G₀W₀@r2SCAN predicts that forsterite (Mg2SiO4) (space group Pnma) (on the r2SCAN structure) has a theoretical bandgap of 8.36 eV. Measurements on it find an optical gap of 7.5 eV (forsterite, single crystal, onset of absorption, possibly excitonic, band gap may be higher, optical transmission).